Calculated properties

carbon at the Σ11 (332)[1-10] symmetric tilt boundary of body-centered cubic W, most energetically favourable site, 1 impurity atom per 0.94 nm² | r2SCAN meta-GGA | shortest C-W distance from the solute 2.09 Å | Bader charge of the carbon solute -1.69 e | volume of the Voronoi polyhedron around the C solute 10.1 Å3